DFT results

r2SCAN predicts that the point defect O_i in Zr2Sn (P6_3/mmc) has an E_b of one added O atom of 3.34 eV, a volume change on inserting one O atom of 11.7 Å³ and a net spin moment change of the simulation cell after inserting one oxygen atom of 0.00 μB.
r2SCAN+rVV10 predicts that Bi8Ge6O23 (P1) has a mass per unit volume of 7.25 g/cm^3, a ΔE vs. competing phases of 31 meV per atom and a cohesive energy E_c of 4.58 eV/atom.